Calculated properties

rhombohedral Sn3NO4F3 in R3, no. 146 by GGA-PBEsol → formation energy -1.36 eV/atom
hexagonal Ag5Pt in P-62m, no. 189 by r²SCAN → lattice constant a 4.978 Å, lattice constant c 4.720 Å, density 12.04 g/cm³, mean distance to the nearest neighbour 2.848 Å, shortest distance from Pt to another atom 2.868 Å
InGa2AlAs4 in I-4 by DSH → theoretical smallest direct gap 1.559 eV
fluorite-type Sn2Pt in Fm-3m, no. 225 by BEEF-vdW → formation energy -0.40 eV/atom